Simulation summary

crystal & space group & system & theory & remark & low-frequency dielectric constant \\
\hline
4H-germanium carbide & - & - & DFT (r2SCAN) & - & 10.5 \\
Ge$_2$N$_2$O & #44 & biaxial ε$_∥$ = +2%, (100) plane & DFT-PBEsol & - & 8.0 \\
Hg$_2$Be$_3$S$_4$Se & #119 & - & DFT-PBEsol & - & 14.3 \\
MgCd$_2$Se$_3$ (magnesium cadmium selenide) & #156 & - & DFT-PBEsol & doubtful & 9.7 \\